Computed values

At the r²SCAN+rVV10 level, a gain peak (mostly the antisymmetric N-H stretch of NH2 bonded to Si) in the infrared difference spectrum (after less before, reacting groups only, field normal to the surface, 20 cm-1 line width) of the step N-H* + HfCl4 → N-HfCl3* + HCl on α-cristobalite SiO2(101) with 4.9 NH2 per nm² (1.6 nm² cell) (remark: such values missed their lab check in r2SCAN+rVV10; one of several forms of this termination; the product may have lower forms) shows a band position (harmonic approximation) of 3556 cm^-1.